{"formula": "Ni3Al (trinickel aluminide)", "sg": "Pm-3m", "case": "phosphorus at an interstitial site, most stable position, P coordination: 6 Ni", "xc": "r²SCAN", "remark": "run without spin, though r2SCAN would give the crystal moments", "ħω_min of the three P normal modes (frozen host) [meV]": 60, "ħω_2 of P in the frozen host (ω_1 ≤ ω_2 ≤ ω_3) [meV]": 60, "energy of the highest of the three local vibrational modes of P in a frozen host lattice [meV]": 60}